DFT results

| compound | symmetry | case | functional | result |
|---|---|---|---|---|
| V3Hf4Mg4N11 | C2/m, No. 12 | double counting: fixed, bands: pbesol, kelvin: 600 | PBEsol+DMFT at 600 K with a fixed double counting, paramagnetic | DMFT gap in the paramagnetic phase 0.0 eV; DMFT mass enhancement 2.27; DMFT Sommerfeld coefficient per mole of formula units 29.6 mJ/(mol K²); max. long-lived local moment mz (DMFT, PM phase) 1.12 μB; maximum instantaneous local moment along a single axis (DMFT) 2.00 μB |
| Ga2Ni2O5 | C2, No. 5 | - | r²SCAN+U | volume 9.9 Å^3/atom |
| BeMg3O4 | Pca21, No. 29 | - | DFT (r2SCAN) | enthalpy of formation -2.90 eV atom⁻¹ |
| D03 GaFe3 | - | (110)-oriented surface | DFT (r2SCAN) | work function Φ 4.73 eV |